DFT results

* step in which adsorbed Al(C2H5)3Cl and adsorbed NiCl react to give adsorbed Al(C2H5)2Cl and adsorbed Ni(C2H5)Cl on Al-terminated NiAl(100): rev-vdW-DF2 (remark: the saddle is only one stage's, and another may be higher; DFT didn't follow the whole path) dTS(Al-C), breaking bond 2.94 Å, d(C–Ni) at the transition state for the incipient bond 2.11 Å, modulus of the imaginary harmonic frequency of the transition structure on a rigid slab 43 cm-1, q_Bader(ads) at the TS -2.56 e, ZPE correction to the forward barrier -0.03 eV